| formula | system | theory | remark | transition-state energy referenced to the reactants at infinite separation [eV] | surface reaction barrier starting from the adsorbed state [eV] |
|---|---|---|---|---|---|
| dried a-SiO<sub>2</sub> substrate with strained Si exposed at the surface and free OH at 1.4 groups/nm² | reaction O-H* + Hf(NMe2)4 → O-Hf(NMe2)3* + HNMe2 (Hf(NMe2)4 = tetrakis(dimethylamido)hafnium) at a full inhibitor layer of butanethiol (bound by BuSH → C4H9S* + H*; 0.7 per nm²), cell footprint 1.45 nm² | HSE06-D3(BJ)//r²SCAN+rVV10 | not checked against measurements; from a constrained structure, not a true saddle; one patch of a glass that a learned potential made; the slab has a lower form | -1.05 | 1.11 |